Calculated properties

formula, system, theory, remark, Ge–Se distance (attacked atom to leaving atom) [Å], distance of the molecule's chlorine atom from the attacked germanium atom [Å], distance of the transferred hydrogen atom from the molecule's chlorine atom [Å], distance between the leaving Se and the transferred H [Å]
a-GeSe2, "reaction Ge-Se + HCl → Ge-Cl + H-Se of one molecule with one Ge-Se bond, at one 2.5 Å bond picked for a low transition state, with the attacked Ge bonded to 3 Se, and the leaving Se to 2 Ge at an angle of 93° to the bond, with the molecule beside it, before it reacts", r²SCAN+rVV10, a learned potential made the glass, 2.51, 7.86, 1.29, 5.74